Calculated properties

With ωB97M-V/C-PCM//B3LYP-D4 with no outer waters, we obtain for the aqueous [VOF4(H2O)]⁻,H⁺/[VF4(OH)(H2O)]⁻ couple (one e⁻) (remark: the same calculation in ωB97M-V/SMD missed its lab check) a standard reduction potential on the SHE scale of 0.73 V.

Calculations on the gas-phase activation of GeH4 by Ru(tmm)(CO)2 leading to the oxidative addition product RuH(GeH3)(tmm)(CO)2 (tmm: trimethylenemethane) with PW6B95-D3(BJ)//ωB97X-D3(BJ) (remark: the same calculation in ωB97M-V missed its lab check on transition metals' reaction enthalpies; a species has a lower, rearranged form; the bond is only partly broken in the product) yield a ΔH of reaction at 298 K of -98.3 kJ/mol.